Simulation summary

Calculations on the (1 0 0) surface plane of titanium cobalt nickel silicide TiCo2NiSi2 (space group Pmn21) (7.2 Å thick) with HISS (remark: doubtful: it includes the strain energy of another functional's geometry) yield a surface energy of 2.47 J/m2.
Calculations on ordered In0.25Ga0.75P (space group Amm2) with TASK yield a calculated widest gap near the Fermi level of 2.078 eV and a calculated gap between filled and empty levels of 2.078 eV.
Calculations on a Te dopant on a Se site (TeSe) (next to 3 Bi) in barium bismuth selenide Ba2Bi2Se5 (space group P-3m1) (1-in-20 replacement) with rVV10 yield a substitution energy of 0.15 eV.
With PBEsol, we obtain for In4Ga3Sb7 (space group I-4m2) a calculated gap between filled and empty levels of 0.000 eV.
Calculations on a Cr dopant on a vanadium site (Cr_V) in hafnium vanadium fluoride HfVF6 (space group Fm-3m) (1-in-4 replacement) with HSE06 (remark: doubtful) yield a calculated widest gap near the Fermi level of 3.422 eV.
Calculations on the strontium bismuth zirconium oxide SrBi2ZrO6 (space group R3) with SevenNet-l3i5 (machine-learned potential) yield a volume of 16.3 Å³/atom.
With r2SCAN, we obtain for the yttrium palladium gold boride YPd3AuB (space group P-31m) a lattice constant a of 5.448 Å and a lattice constant c of 7.614 Å.
With HLE16, we obtain for AgZn2GaS4 (space group I-42m) a mean electron effective mass of 0.29 m_e.